| Compound | Case | Method | Remark | Result |
|---|---|---|---|---|
| RhCl(PF₃)₂(ads) on RhAl(110) with Al/Rh termination | - | rev-vdW-DF2 | some starts fell apart, so it may be short-lived | adsorption zero-point energy difference, adsorbed minus free state -0.02 eV; net Bader charge of the adsorbate -1.25 e; ΔΦ_ads at an area of 1.77 nm² per adsorbate 0.35 eV; upper end of the adsorbate's harmonic vibrational spectrum 836 1/cm |
| MoO2(acac)2 adsorbed on Mo(321) | acac: acetylacetonate | rev-vdW-DF2 | some starts fell apart, so it may be short-lived | adsorption zero-point energy difference, adsorbed minus free state -0.14 eV; net Bader charge of the adsorbate -3.16 e; ΔΦ_ads at an area of 1.67 nm² per adsorbate -0.89 eV; upper end of the adsorbate's harmonic vibrational spectrum 3091 1/cm |
| adsorbed SiI₃N(C(CH₃)(NCH(CH₃)₂))(CH(CH₃)₂) on NiSi(111) (Ni/Si termination) | - | rev-vdW-DF2 | a lower, chelated state may have been missed | adsorption zero-point energy difference, adsorbed minus free state -0.01 eV; net Bader charge of the adsorbate -0.19 e; ΔΦ_ads at an area of 1.54 nm² per adsorbate -0.96 eV; upper end of the adsorbate's harmonic vibrational spectrum 3051 1/cm |
| Al(C₂H₅)Br₂ adsorbed on the (110) facet of Al₃Ta with Al as the terminating layer | - | rev-vdW-DF2 | - | adsorption zero-point energy difference, adsorbed minus free state 0 eV; net Bader charge of the adsorbate -0.85 e; ΔΦ_ads at an area of 1.4 nm² per adsorbate 0.32 eV; upper end of the adsorbate's harmonic vibrational spectrum 2997 1/cm |
| W(110) with adsorbed AlHF₂ | - | rev-vdW-DF2 | - | adsorption zero-point energy difference, adsorbed minus free state 0.03 eV; net Bader charge of the adsorbate -0.33 e; ΔΦ_ads at an area of 1.14 nm² per adsorbate 0.51 eV; upper end of the adsorbate's harmonic vibrational spectrum 1525 1/cm |
| atomic Br adsorbed on Si-terminated C49-TiSi2(021) (axes a < c < b) | - | rev-vdW-DF2 | - | adsorption zero-point energy difference, adsorbed minus free state 0.02 eV; net Bader charge of the adsorbate -0.60 e; ΔΦ_ads at an area of 1.36 nm² per adsorbate -0.10 eV; upper end of the adsorbate's harmonic vibrational spectrum 174 1/cm |
| AlCl₃(ads) on CoAl(110) with Al/Co termination | - | rev-vdW-DF2 | some starts fell apart, so it may be short-lived | adsorption zero-point energy difference, adsorbed minus free state 0.01 eV; net Bader charge of the adsorbate -0.15 e; ΔΦ_ads at an area of 0.91 nm² per adsorbate 0.71 eV; upper end of the adsorbate's harmonic vibrational spectrum 481 1/cm |
| atomic I adsorbed on Al-terminated θ-CuAl2(001) | - | rev-vdW-DF2 | - | adsorption zero-point energy difference, adsorbed minus free state 0.01 eV; net Bader charge of the adsorbate -0.72 e; ΔΦ_ads at an area of 1.46 nm² per adsorbate 0.02 eV; upper end of the adsorbate's harmonic vibrational spectrum 99 1/cm |
| Ru(CO)₅ adsorbed on the (100) facet of RuAl with Al as the terminating layer | - | rev-vdW-DF2 | - | adsorption zero-point energy difference, adsorbed minus free state -0.03 eV; net Bader charge of the adsorbate -4.09 e; ΔΦ_ads at an area of 1.61 nm² per adsorbate 0.70 eV; upper end of the adsorbate's harmonic vibrational spectrum 2024 1/cm |
| EtCpH adsorbed on Ru/Si-terminated CsCl-type RuSi(110) | EtCpH: 1-ethylcyclopentadiene | rev-vdW-DF2 | - | adsorption zero-point energy difference, adsorbed minus free state 0.02 eV; net Bader charge of the adsorbate -0.22 e; ΔΦ_ads at an area of 0.97 nm² per adsorbate -1.11 eV; upper end of the adsorbate's harmonic vibrational spectrum 3092 1/cm |
| cod adsorbed on Ru(0001) | cod: 1,5-cyclooctadiene | rev-vdW-DF2 | - | adsorption zero-point energy difference, adsorbed minus free state -0.16 eV; net Bader charge of the adsorbate -0.56 e; ΔΦ_ads at an area of 1.02 nm² per adsorbate -1.40 eV; upper end of the adsorbate's harmonic vibrational spectrum 2979 1/cm |
| HN(CH₃)₂* on the N-terminated ε-TaN(10-11) surface | - | rev-vdW-DF2 | - | adsorption zero-point energy difference, adsorbed minus free state 0.08 eV; net Bader charge of the adsorbate 0.04 e; ΔΦ_ads at an area of 1.12 nm² per adsorbate -0.87 eV; upper end of the adsorbate's harmonic vibrational spectrum 3263 1/cm |
| Rh(hfac)(CO)2 adsorbed on Rh(211) | hfac: hexafluoroacetylacetonate | rev-vdW-DF2 | - | adsorption zero-point energy difference, adsorbed minus free state -0.12 eV; net Bader charge of the adsorbate -0.89 e; ΔΦ_ads at an area of 1.78 nm² per adsorbate 0.57 eV; upper end of the adsorbate's harmonic vibrational spectrum 3068 1/cm |
| atomic Br adsorbed on Si-terminated TiSi(210) (axes b < c < a) | - | rev-vdW-DF2 | - | adsorption zero-point energy difference, adsorbed minus free state 0.02 eV; net Bader charge of the adsorbate -0.53 e; ΔΦ_ads at an area of 0.97 nm² per adsorbate 0.46 eV; upper end of the adsorbate's harmonic vibrational spectrum 178 1/cm |
| SiCl₃CH₃ adsorbed on the (110) facet of Mo₃Si with Si as the terminating layer | - | rev-vdW-DF2 | - | adsorption zero-point energy difference, adsorbed minus free state 0.01 eV; net Bader charge of the adsorbate -0.04 e; ΔΦ_ads at an area of 1.35 nm² per adsorbate -0.19 eV; upper end of the adsorbate's harmonic vibrational spectrum 3034 1/cm |
| Ir(111) with adsorbed CH₃CN | - | rev-vdW-DF2 | - | adsorption zero-point energy difference, adsorbed minus free state 0.03 eV; net Bader charge of the adsorbate -0.46 e; ΔΦ_ads at an area of 1.03 nm² per adsorbate -0.49 eV; upper end of the adsorbate's harmonic vibrational spectrum 3033 1/cm |
| SiCl2F2 adsorbed on Si-terminated TaSi2(10-12) | - | rev-vdW-DF2 | - | adsorption zero-point energy difference, adsorbed minus free state 0.02 eV; net Bader charge of the adsorbate -0.05 e; ΔΦ_ads at an area of 1.53 nm² per adsorbate 0.03 eV; upper end of the adsorbate's harmonic vibrational spectrum 941 1/cm |
| HCHO(ads) on NiAl(110) with Al/Ni termination | - | rev-vdW-DF2 | - | adsorption zero-point energy difference, adsorbed minus free state 0.09 eV; net Bader charge of the adsorbate -1.13 e; ΔΦ_ads at an area of 0.94 nm² per adsorbate -0.22 eV; upper end of the adsorbate's harmonic vibrational spectrum 3026 1/cm |
| SiH₃CH₃ adsorbed on the (111) facet of NiSi₂ with Si as the terminating layer | - | rev-vdW-DF2 | - | adsorption zero-point energy difference, adsorbed minus free state 0.02 eV; net Bader charge of the adsorbate -0.03 e; ΔΦ_ads at an area of 1.15 nm² per adsorbate -0.05 eV; upper end of the adsorbate's harmonic vibrational spectrum 3023 1/cm |
| C₂H₄(ads) on CoSi(100) with Co/Si termination | - | rev-vdW-DF2 | - | adsorption zero-point energy difference, adsorbed minus free state 0.06 eV; net Bader charge of the adsorbate -0.19 e; ΔΦ_ads at an area of 1.17 nm² per adsorbate -0.29 eV; upper end of the adsorbate's harmonic vibrational spectrum 3098 1/cm |
| MoOBr₂ adspecies on the Si termination of tetragonal MoSi₂(112) | - | rev-vdW-DF2 | some starts fell apart, so it may be short-lived | adsorption zero-point energy difference, adsorbed minus free state 0.03 eV; net Bader charge of the adsorbate -1.57 e; ΔΦ_ads at an area of 1.24 nm² per adsorbate 0.39 eV; upper end of the adsorbate's harmonic vibrational spectrum 658 1/cm |
| SiI2 adsorbed on Si-terminated MnP-type RhSi(011) (axes b < a < c) | - | rev-vdW-DF2 | some starts fell apart, so it may be short-lived | adsorption zero-point energy difference, adsorbed minus free state 0.03 eV; net Bader charge of the adsorbate 0.22 e; ΔΦ_ads at an area of 1.58 nm² per adsorbate -0.09 eV; upper end of the adsorbate's harmonic vibrational spectrum 359 1/cm |
| CH₃CH₂NHCH₃ adsorbed on Ni-terminated δ-Ni₂Si(100) (axes b < a < c) | - | rev-vdW-DF2 | - | adsorption zero-point energy difference, adsorbed minus free state 0.05 eV; net Bader charge of the adsorbate 0.11 e; ΔΦ_ads at an area of 1.05 nm² per adsorbate -1.19 eV; upper end of the adsorbate's harmonic vibrational spectrum 3338 1/cm |
| CH₃F on the Si-terminated PtSi(011) surface (axes b < a < c) | - | rev-vdW-DF2 | - | adsorption zero-point energy difference, adsorbed minus free state 0.02 eV; net Bader charge of the adsorbate -0.04 e; ΔΦ_ads at an area of 1.58 nm² per adsorbate -0.08 eV; upper end of the adsorbate's harmonic vibrational spectrum 3030 1/cm |